DFT results

We ran HSE06 ΔSCF on r2SCAN+rVV10 geometries on a C atom (in C10H29N5Ta; bonded to 2 H and N, and to Si of the surface) of reacted Ta(NMe2)5 (split into C8H23N4Ta (on N and Si), H (on N) and C2H6N (on Si)) on bare β-Si₃N₄ (0001) surface (coverage = 0.67/nm2) (remark: not checked against measurements; the surface is metastable, as it has a lower form; other products may be lower) and found that its core-level C 1s binding-energy shift (relative to C bonded to 3 H and N in gaseous Ta(NMe2)5) is -0.39 eV.

We ran LAK on r2SCAN geometries on a Ga atom (bonded to 4 O at 1.86 to 1.94 Å) in amorphous In-Ga-Zn oxide (In:Ga:Zn = 1:3:2) (defect-free, quenched sample 6) (remark: such values missed their lab check; a learned potential made the glass) and found that its quadrupole coupling C_Q of ⁷¹Ga is 25.8 MHz.